DFT results

When trigonal La₂Au₂MgSn intermetallic (space group No. 156) is calculated with PET-OMat-S (machine-learned potential), the C44 is 23.07 GPa, the Poisson's ratio from the Hill-averaged bulk and shear moduli is 0.381, the longitudinal acoustic velocity (polycrystalline average) is 3.000 km/s, the aggregate shear-wave velocity V_S is 1.316 km/s and the Debye characteristic temperature from elastic data is 147.9 K.
When CuPt-type In₀.₅Ga₀.₅As is calculated with PET-OMAD-S (machine-learned potential), the lowest zone-center optical phonon frequency (negative if imaginary) is 43.60 cm-1.
When monoclinic Cd₂GaInO₈Sc₂ (space group No. 12) (-3% (010) biaxial strain) is calculated with PBE, the effective mass of electrons is 0.25 mₑ.
We ran LDA on monoclinic Ge₂N₈Si₃Sn (space group No. 6) (under an applied pressure of 10 GPa) and found that its reciprocal of the direction-averaged inverse hole effective mass is 1.816 mₑ.